clean Mo(110) + 1.2 F/nm², recoil ejection of Mo from the surface, out-of-plane outward kick to Mo, recoil energy 8.21 eV, surface bonds 10 Mo-Mo and 1 Mo-F, 1.48 Å below the highest atom, 0.84 nm² cell, T 0 K, one MD run by r²SCAN molecular dynamics -> force pulling the Mo back (at 14.31 fs) 3.44 eV/Å, force pulling the Mo back (at 26.78 fs) 2.76 eV/Å, force pulling the Mo back (at 43.57 fs) 2.08 eV/Å, force pulling the Mo back (at 62.48 fs) 2.06 eV/Å, force pulling the Mo back (at 82.1 fs) 1.82 eV/Å, force pulling the Mo back (at 108.25 fs) 1.35 eV/Å